Calculated properties

Q: What does PET-OMat-S (machine-learned potential) give for the (001) surface of K (Im-3m) (15.6 Å film)?
A: The E_surf is 0.08 J/m².
Experiment gives K (bcc, Im-3m) a mean surface energy of 0.149 J/m².

Task: estimate the WC result for the (111) surface of Co (cobalt metal) (Fm-3m) (10.0 Å thin film) (remark: doubtful: it includes the strain energy of another functional's geometry).
Answer: E_surf 2.44 J/m²
In experiments on Co (Fm-3m), the mean surface energy is 2.282 J/m² (high temperature, near melting point).

Task: estimate the PBE+D3(BJ) result for a sheet of TiSn2SSe5 (Cm) (1 layer).
Answer: density of states N(E) averaged over approximately E_F ± 0.2 eV 0.232 states/eV per atom

Q: What does revPBE give for the point defect Mo_W in W (wolfram) (1/32 substitution)?
A: The density of states N(E) averaged over approximately E_F ± 0.4 eV is 0.469 states/eV per atom.

Q: What does PET-MAD-S 1.6 (machine-learned potential) give for cubic potassium tetrahydridoborate (110) (F-43m) (9.5 Å thin film)?
A: The E_surf is 0.29 J/m².

Q: What does DFT-PBE give for Y2ScInN4 (010) (C2/m) (8.4 Å thin film)?
A: The ionisation energy is 3.13 eV.

Q: What does DFT-PBEsol give for Ti2NbCN2 (001) (Immm) (13.7 Å thin film)?
A: The E_surf is 2.68 J/m².

Q: What does DFT-PBE give for the (010) surface of WGeSi (Cmmm) (12.1 Å film)?
A: The density of states N(E) averaged over approximately E_F ± 0.2 eV is 0.485 states/eV per atom.

Q: What does PW91 give for body-centered cubic gold (001) (5.0 Å thin film) (remark: doubtful: it includes the strain energy of another functional's geometry)?
A: The E_surf is 1.03 J/m².
Experimentally, Au (Fm-3m) has a mean surface energy of 1.41 J/m² (near melting point).

Q: What does DFT-HSE06 give for the (010) surface of Pb4SnSe5 (R-3m) (4.3 Å film)?
A: The ionisation energy is 5.03 eV.

Task: estimate the DFT (LDA) result for the (111) surface of Ni (Fm-3m) (12.2 Å film).
Answer: work function Φ 5.12 eV
In experiments on it, the work function is 5.3 eV ((111) face).

Task: estimate the DFT-HSE06 result for the (0001) surface of β-Ge3N4 (P63/m) (6.2 Å film).
Answer: calculated VBM–CBM gap 2.16 eV

Task: estimate the GFN1-xTB (tight binding) result for Si3CGe2 (P3m1).
Answer: density of states N(E) averaged over approximately E_F ± 0.4 eV 0.107 states/eV per atom

Q: What does DFT-PBEsol give for Sc2CO (10-10) (R-3m) (3.7 Å thin film)?
A: The work function Φ is 3.21 eV.

Task: estimate the DFT-r2SCAN result for the point defect V_Cr (q = 0) in cubic Laves phase NbCr2 (24-atom simulation cell, Nb-rich chemical potentials).
Answer: formation energy 2.91 eV

Task: estimate the DFT (LDA) result for the point defect C_i (q = 0) in La3Si3Sb (P-6m2) (vs. pure elements, 28 atoms/cell).
Answer: formation energy 1.34 eV

Task: estimate the DFT-PBE result for TaNbAsP (010) (Imm2) (6.8 Å thin film).
Answer: mean nearest-neighbour distance 2.522 angstrom, film thickness measured between the outermost atomic centers 5.644 angstrom and closest atom–atom distance 2.475 angstrom

Task: estimate the SevenNet-l3i5 (machine-learned potential) result for FeNi2 (I4/mmm).
Answer: elastic constant C44 115.5 GPa

Q: What does PBE+D3(BJ) give for Ga4GeS8 (C2/m) (remark: doubtful: it includes the strain energy of another functional's geometry)?
A: The heat of formation is -0.59 eV/atom.

Task: estimate the DFT-PBEsol result for Zn3CdAs8 (C222) (remark: doubtful: the gap is so narrow that the bands may be inverted).
Answer: electron effective mass 0.18 mₑ

Q: What does AM05 give for PdNiSi2 (Pmn21)?
A: The density of states N(E) averaged over approximately E_F ± 0.4 eV is 0.300 states/eV per atom.

Task: estimate the WC result for Si3H (P-3m1).
Answer: hole effective mass m_h* harmonically averaged over directions 0.306 mₑ

Task: estimate the DFT-PBE result for a neutral vanadium antisite on the Ta site in TaV4Mo (F-43m) (supercell size: 24 atoms).
Answer: density of states N(E) averaged over approximately E_F ± 0.4 eV 0.721 states/eV per atom

Task: estimate the MACE-MPA-0 (machine-learned potential) result for HfTi2SiO8 (Pm).
Answer: heat of formation -3.14 eV/atom